Simulation summary

crystal  space group  system  theory  result
Zr3In2Ga  P4/mmm  -0.75% uniaxial strain along [100]  PET-OMat-S (machine-learned potential)  volume 21.0 A^3/atom
VCo  Pm-3m  +3% uniaxial strain along [111], other dimensions held  LDA  density of states N(E) averaged over approximately EF ± 0.2 eV 1.408 states/eV per atom; average Fermi velocity 2.394 10⁵ m/s; spin polarization around the Fermi energy 37.19 %; maximum local spin moment 1.113 μ_B; magnetocrystalline anisotropy energy E_MCA (positive favors an easy axis) 0.000 meV/atom; magnetocrystalline anisotropy constant K (K > 0 for an easy axis) 0.002 MJ/m³